Crystal & Symmetry & Method & Mean atomic volume [Å3/atom] \\
\hline
orthorhombic VSTe & #24 & DFT (r2SCAN) & 29.3 \\